- gaseous ScCl2(NEtMe), name: dichloro(ethylmethylamido)scandium: ωB97M-V without VV10//ωB97X-D3(BJ) (remark: not checked against measurements) mean static electronic polarisability 16.4 Å³
- gaseous ZrH(NHMe)3, name: hydridotris(methylamido)zirconium: ωB97M-V without VV10//ωB97X-D3(BJ) (remark: not checked against measurements) mean static electronic polarisability 16.8 Å³